Relaxed structures from a DFT study of Al on Zn's site next to N on Te's site in ZnTe (F-43m)

They can include metastable forms, forms that only their symmetry keeps from distorting, and reference structures, such as a clean host or a free molecule. Many lattices were held, and may come from another functional. Learned potentials proposed many of the starting structures, and made any amorphous part.

A supercell with the defect (1 Al, 1 N, 31 Te and 31 Zn atoms), relaxed in r2SCAN:
64
Lattice="0 0 12.2279 0 12.2279 0 -12.2279 0 0" pbc="T T T"
Zn -0.013 0.031 0.006
Zn -6.066 0.053 0.023
Zn -9.191 3.037 0.037
Zn -6.08 6.104 0.01
Zn -3.081 9.147 0.037
Zn -2.664 3.453 0.335
Al -0.353 5.756 0.358
N -1.436 4.675 1.439
Te -4.468 1.643 1.499
Te -7.636 4.576 1.538
Te -10.816 7.519 1.522
Te -7.645 10.689 1.533
Te -1.534 10.699 1.534
Te -10.797 1.611 1.557
Te -4.497 7.538 1.567
Zn -0.336 3.449 2.665
Zn -2.664 5.779 2.66
Zn -9.215 0.04 3.047
Zn -3.063 0.045 3.054
Zn -6.068 3.056 3.058
Zn -9.19 6.076 3.077
Zn -6.078 9.132 3.051
Zn -0.045 9.15 3.075
Te -1.504 1.644 4.469
Te -10.797 4.557 4.503
Te -4.468 4.615 4.471
Te -1.559 7.54 4.502
Te -7.639 1.537 4.577
Te -7.648 7.626 4.58
Te -10.714 10.69 4.576
Te -4.574 10.702 4.578
Zn -6.117 0.005 6.109
Zn -0.025 0.056 6.058
Zn -9.215 3.067 6.074
Zn -3.063 3.06 6.069
Zn -6.066 6.091 6.061
Zn -0.013 6.108 6.083
Zn -3.054 9.132 6.073
Zn -9.179 9.17 6.112
Te -4.574 1.536 7.64
Te -1.534 4.58 7.642
Te -10.717 7.622 7.645
Te -7.644 10.694 7.647
Te -1.532 10.693 7.649
Te -10.714 1.538 7.652
Te -7.646 4.581 7.652
Te -4.574 7.625 7.653
Zn -9.179 0.001 9.171
Zn -3.054 0.041 9.21
Zn -0.045 3.039 9.191
Zn -6.078 3.063 9.21
Zn -9.207 6.124 9.203
Zn -3.081 6.077 9.195
Zn -12.223 9.142 9.2
Zn -6.118 9.168 9.174
Te -7.648 1.534 10.716
Te -7.639 7.619 10.723
Te -10.717 10.696 10.719
Te -4.574 10.689 10.717
Te -1.559 1.611 10.801
Te -4.497 4.547 10.803
Te -10.816 4.592 10.823
Te -1.509 7.518 10.824
Zn -9.206 9.138 12.217

A supercell with the defect (1 Al, 1 N, 31 Te and 31 Zn atoms), relaxed in HSE06:
64
Lattice="0 0 12.2279 0 12.2279 0 -12.2279 0 0" pbc="T T T"
Zn -0.013 0.031 0.008
Zn -6.064 0.053 0.025
Zn -9.193 3.037 0.039
Zn -6.079 6.102 0.012
Zn -3.08 9.144 0.039
Zn -2.659 3.458 0.328
Al -0.353 5.755 0.359
N -1.433 4.679 1.435
Te -4.464 1.648 1.492
Te -7.637 4.576 1.538
Te -10.826 7.51 1.514
Te -7.647 10.689 1.531
Te -1.534 10.699 1.534
Te -10.8 1.613 1.56
Te -4.495 7.536 1.57
Zn -0.33 3.453 2.66
Zn -2.659 5.786 2.656
Zn -9.214 0.04 3.045
Zn -6.077 9.131 3.05
Zn -3.062 0.048 3.053
Zn -6.065 3.056 3.058
Zn -9.193 6.075 3.077
Zn -0.044 9.148 3.076
Te -1.498 1.65 4.464
Te -10.8 4.554 4.501
Te -4.464 4.622 4.466
Te -1.562 7.539 4.501
Te -7.639 1.538 4.576
Te -7.65 7.626 4.579
Te -10.715 10.691 4.575
Te -4.574 10.703 4.576
Zn -6.116 0.004 6.11
Zn -0.029 0.057 6.057
Zn -9.214 3.069 6.073
Zn -3.062 3.06 6.066
Zn -6.064 6.089 6.061
Zn -0.013 6.106 6.083
Zn -3.053 9.131 6.073
Zn -9.18 9.17 6.113
Te -4.574 1.538 7.639
Te -1.534 4.579 7.643
Te -10.718 7.622 7.646
Te -7.646 10.695 7.647
Te -1.531 10.692 7.65
Te -10.715 1.539 7.651
Te -7.647 4.583 7.653
Te -4.574 7.625 7.653
Zn -9.18 0.001 9.172
Zn -3.053 0.041 9.211
Zn -0.044 3.038 9.194
Zn -6.077 3.064 9.211
Zn -9.209 6.122 9.208
Zn -3.08 6.075 9.198
Zn -12.226 9.138 9.204
Zn -6.118 9.167 9.175
Te -7.65 1.535 10.716
Te -7.64 7.618 10.723
Te -10.718 10.696 10.72
Te -4.574 10.689 10.717
Te -1.562 1.613 10.803
Te -4.495 4.543 10.806
Te -10.826 4.599 10.832
Te -1.504 7.508 10.834
Zn -9.209 9.134 12.22

A supercell with the defect (1 Al, 1 N, 31 Te and 31 Zn atoms), relaxed in PBEsol:
64
Lattice="0 0 12.2279 0 12.2279 0 -12.2279 0 0" pbc="T T T"
Zn -0.015 0.031 0.007
Zn -6.066 0.052 0.023
Zn -9.19 3.036 0.039
Zn -6.077 6.1 0.013
Zn -3.082 9.144 0.039
Zn -2.664 3.453 0.334
Al -0.353 5.753 0.361
N -1.447 4.664 1.45
Te -4.467 1.644 1.497
Te -7.634 4.574 1.54
Te -10.809 7.524 1.527
Te -7.644 10.689 1.532
Te -1.534 10.698 1.535
Te -10.8 1.613 1.557
Te -4.494 7.535 1.572
Zn -0.338 3.447 2.667
Zn -2.664 5.78 2.661
Zn -9.214 0.041 3.044
Zn -3.064 0.044 3.051
Zn -6.066 3.056 3.058
Zn -9.19 6.075 3.078
Zn -6.078 9.132 3.052
Zn -0.045 9.148 3.077
Te -1.507 1.647 4.467
Te -10.8 4.557 4.501
Te -4.467 4.617 4.47
Te -1.561 7.538 4.501
Te -7.639 1.538 4.576
Te -7.648 7.626 4.581
Te -10.715 10.693 4.575
Te -4.574 10.702 4.577
Zn -6.118 0.006 6.108
Zn -0.029 0.056 6.057
Zn -9.214 3.07 6.073
Zn -3.064 3.063 6.07
Zn -6.066 6.091 6.062
Zn -0.015 6.107 6.083
Zn -3.056 9.131 6.073
Zn -9.18 9.173 6.11
Te -10.715 1.539 7.649
Te -4.574 1.537 7.639
Te -1.534 4.579 7.643
Te -10.717 7.623 7.643
Te -7.645 10.695 7.646
Te -1.534 10.695 7.647
Te -7.644 4.582 7.652
Te -4.574 7.624 7.652
Zn -9.18 0.004 9.169
Zn -3.056 0.041 9.211
Zn -0.045 3.037 9.194
Zn -6.078 3.062 9.21
Zn -9.204 6.129 9.202
Zn -3.082 6.075 9.198
Zn -12.22 9.145 9.196
Zn -6.118 9.169 9.173
Te -7.648 1.533 10.716
Te -7.635 7.618 10.724
Te -10.717 10.699 10.718
Te -4.574 10.689 10.718
Te -1.561 1.613 10.804
Te -4.494 4.542 10.807
Te -10.809 4.587 10.817
Te -1.512 7.524 10.818
Zn -9.204 9.14 12.213

A supercell with the defect (1 Al, 1 N, 31 Te and 31 Zn atoms), relaxed in RPBE:
64
Lattice="0 0 12.2279 0 12.2279 0 -12.2279 0 0" pbc="T T T"
Zn -0.012 0.031 0.006
Zn -6.063 0.054 0.026
Zn -9.192 3.036 0.039
Zn -6.076 6.102 0.012
Zn -3.082 9.141 0.039
Zn -2.662 3.453 0.324
Al -0.34 5.763 0.351
N -1.43 4.679 1.435
Te -4.461 1.65 1.486
Te -7.634 4.575 1.539
Te -10.818 7.517 1.515
Te -7.645 10.689 1.53
Te -1.534 10.699 1.534
Te -10.8 1.611 1.565
Te -4.495 7.534 1.58
Zn -0.325 3.447 2.667
Zn -2.662 5.79 2.661
Zn -9.213 0.039 3.042
Zn -6.081 9.133 3.05
Zn -3.064 0.048 3.052
Zn -6.063 3.055 3.059
Zn -9.192 6.075 3.078
Zn -0.047 9.147 3.077
Te -1.495 1.652 4.462
Te -10.8 4.548 4.503
Te -4.462 4.628 4.464
Te -1.569 7.538 4.503
Te -7.638 1.538 4.576
Te -7.65 7.627 4.582
Te -10.716 10.691 4.575
Te -4.574 10.704 4.576
Zn -6.118 0.005 6.109
Zn -0.033 0.059 6.055
Zn -9.213 3.072 6.075
Zn -3.064 3.061 6.066
Zn -6.063 6.087 6.06
Zn -0.012 6.108 6.082
Zn -3.054 9.132 6.075
Zn -9.183 9.171 6.113
Te -4.574 1.538 7.638
Te -1.534 4.58 7.642
Te -10.719 7.622 7.646
Te -7.646 10.695 7.647
Te -1.532 10.694 7.648
Te -10.716 1.539 7.651
Te -7.645 4.583 7.652
Te -4.574 7.624 7.656
Zn -9.183 0.001 9.17
Zn -3.054 0.039 9.209
Zn -0.047 3.037 9.194
Zn -6.081 3.064 9.209
Zn -9.21 6.12 9.208
Zn -3.082 6.075 9.2
Zn -0.003 9.139 9.203
Zn -6.122 9.167 9.175
Te -7.65 1.532 10.715
Te -7.638 7.616 10.726
Te -10.719 10.696 10.72
Te -4.574 10.686 10.717
Te -1.569 1.611 10.804
Te -4.495 4.534 10.807
Te -10.818 4.598 10.825
Te -1.5 7.513 10.829
Zn -9.21 9.134 12.222
